DFT results

RhCaN (space group P42/mmc, #131) was studied in r2SCAN meta-GGA, where its lattice parameter along the a axis equals 3.730 Å and its length of lattice vector c equals 6.979 Å.
HfZr2PtAu2Al3 (space group Amm2) was studied in r2SCAN meta-GGA, where its lattice parameter along the a axis equals 4.107 Å, its length of lattice vector b equals 11.68 Å and its length of lattice vector c equals 6.795 Å.
Cd substituting for Ga (site 3 of 4) in Ga7AsSb6 (space group Imm2) (1 in 14) was studied in r2SCAN meta-GGA, where its lattice parameter along the a axis equals 4.297 Å, its length of lattice vector b equals 30.24 Å, its length of lattice vector c equals 6.076 Å, its average distance from the impurity site to the 4 nearest atoms equals 2.751 Å and its relative change in mean atomic volume equals 1.072 %.
CdMg2TeO6 (space group R3, #146) was studied in r2SCAN meta-GGA, where its lattice parameter along the a axis equals 5.274 Å and its length of lattice vector c equals 14.27 Å.
Within r2SCAN meta-GGA, Mn substituting for Ni in LaNi2Al5 (space group Immm) (1 in 8) is found to have a lattice parameter along the a axis of 4.017 Å, a length of lattice vector b of 7.070 Å, a length of lattice vector c of 9.671 Å, an average distance from the impurity site to the 7 nearest atoms of 2.515 Å and a relative change in mean atomic volume of 0.996 %.
ZnCs2F5 (space group P4/mmm, #123) was studied in r2SCAN meta-GGA, where its lattice parameter along the a axis equals 6.427 Å and its length of lattice vector c equals 4.135 Å.
Within HSE06 hybrid DFT, S replacing O (S_O) (site 2 of 7) in barium cadmium diphosphate (space group P-1, #2) (on 1 of 28 sublattice sites) is found to have a lattice parameter along the a axis of 5.786 Å, a length of lattice vector b of 7.137 Å, a length of lattice vector c of 7.749 Å, an average distance from the dopant site to its nearest neighbor of 2.032 Å and a relative change in mean atomic volume of 3.162 %.
Sr replacing La (Sr_La) (7-fold site) in lanthanum monosilicate (space group P21/c, #14) (on 1 of 8 sublattice sites) was studied in HSE06 hybrid DFT, where its lattice parameter along the a axis equals 9.328 Å, its length of lattice vector b equals 7.759 Å, its length of lattice vector c equals 6.962 Å, its average distance from the impurity site to the 7 nearest atoms equals 2.568 Å and its relative change in mean atomic volume equals 0.852 %.
NiV2S4 (space group P-1) was studied in r2SCAN meta-GGA, where its lattice parameter along the a axis equals 3.231 Å, its length of lattice vector b equals 5.839 Å and its length of lattice vector c equals 6.283 Å.
Within r2SCAN meta-GGA, Cd replacing Zn (Cd_Zn) in ZnRh4Ge2 (space group P4/mmm, #123) (on 1 of 4 sublattice sites) is found to have a lattice parameter along the a axis of 4.163 Å, a length of lattice vector c of 5.872 Å, an average distance from the impurity site to the 8 nearest atoms of 2.624 Å and a relative change in mean atomic volume of 1.664 %.
Within HSE06 hybrid DFT, Fe substituting for Ge in Zr3GeO8 (space group I-42m) (1 in 4) is found to have a lattice parameter along the a axis of 5.011 Å, a length of lattice vector c of 10.46 Å, an average distance from the impurity site to the 4 nearest atoms of 1.792 Å and a relative change in mean atomic volume of 0.435 %.
Within r2SCAN meta-GGA, Ge replacing O (Ge_O) in copper monoxide (space group P42/mmc, #131) (12.5% Ge doping) is found to have a lattice parameter along the a axis of 3.008 Å, a length of lattice vector c of 5.249 Å, an average distance from the impurity site to the 4 nearest atoms of 2.157 Å and a relative change in mean atomic volume of 10.62 %.
Ti replacing Zr (Ti_Zr) (13-fold site) in Sn2Zr6O (space group P4/mnc, #128) (on 1 of 24 sublattice sites) was studied in r2SCAN meta-GGA, where its lattice parameter along the a axis equals 6.131 Å, its length of lattice vector c equals 9.539 Å, its average distance from the dopant site to its nearest neighbor equals 2.278 Å and its relative change in mean atomic volume equals -0.742 %.
Within r2SCAN meta-GGA, Nb2CN (space group Cmc21, #36) is found to have a lattice parameter along the a axis of 5.723 Å, a length of lattice vector b of 6.003 Å, a length of lattice vector c of 5.206 Å, a calculated density of 7.866 g/cc, an average nearest-neighbor distance ⟨d_NN⟩ of 2.238 Å and a smallest interatomic separation of 2.236 Å.
Lu replacing Mo (Lu_Mo) in D019 Ir3Mo (on 1 of 6 sublattice sites) was studied in r2SCAN meta-GGA, where its lattice parameter along the a axis equals 5.527 Å, its length of lattice vector c equals 4.419 Å, its average distance from the impurity site to the 12 nearest atoms equals 2.799 Å and its relative change in mean atomic volume equals 1.599 %.
Ir replacing W (Ir_W) in Al12W (space group Im-3, #204) (on 1 of 4 sublattice sites) was studied in r2SCAN meta-GGA, where its lattice parameter along the a axis equals 7.521 Å, its average distance from the impurity site to the 12 nearest atoms equals 2.718 Å and its relative change in mean atomic volume equals -0.727 %.
Lu replacing Sc (Lu_Sc) in Cu4RhSc (space group F-43m, #216) (on 1 of 4 sublattice sites) was studied in r2SCAN meta-GGA, where its lattice parameter along the a axis equals 6.839 Å, its average distance from the impurity site to the 16 nearest atoms equals 2.889 Å and its relative change in mean atomic volume equals 1.042 %.
Within r2SCAN meta-GGA, Mn2GeS4 (space group Fd-3m, #227) is found to have a lattice parameter along the a axis of 10.28 Å.
Within DFT (PBEsol), 2H delafossite copper(I) gallium oxide is found to have a lattice parameter along the a axis of 2.974 Å and a length of lattice vector c of 11.43 Å.
Within r2SCAN meta-GGA, Hf replacing Ta (Hf_Ta) in TaK3Se2Po2 (space group Fmm2, #42) (on 1 of 4 sublattice sites) is found to have a lattice parameter along the a axis of 11.39 Å, a length of lattice vector b of 12.40 Å, a length of lattice vector c of 8.618 Å, an average distance from the impurity site to the 2 nearest atoms of 2.475 Å and a relative change in mean atomic volume of 0.218 %.
Ta replacing vanadium (Ta_V) in CrMo2VN4 (space group P3m1, #156) (on 1 of 4 sublattice sites) was studied in DFT (PBEsol), where its lattice parameter along the a axis equals 2.791 Å, its length of lattice vector c equals 10.86 Å, its average distance from the impurity site to the 6 nearest atoms equals 2.114 Å and its relative change in mean atomic volume equals 1.871 %.
Se replacing At (Se_At) in GeBrAt (space group P3m1, #156) (on 1 of 9 sublattice sites) was studied in r²SCAN+rVV10, where its lattice parameter along the a axis equals 4.117 Å, its length of lattice vector c equals 6.653 Å, its average distance from the impurity site to the 3 nearest atoms equals 2.562 Å and its relative change in mean atomic volume equals -3.141 %.
Rh replacing Pb (Rh_Pb) in plumbous oxide (space group P4/nmm, #129) (on 1 of 16 sublattice sites) was studied in rVV10, where its lattice parameter along the a axis equals 4.083 Å, its length of lattice vector c equals 4.914 Å, its average distance from the impurity site to the 4 nearest atoms equals 2.031 Å and its relative change in mean atomic volume equals -1.485 %.
Mo2WTa2Si3 (space group C2/c, #15) was studied in r2SCAN meta-GGA, where its lattice parameter along the a axis equals 10.99 Å, its length of lattice vector b equals 9.680 Å and its length of lattice vector c equals 5.024 Å.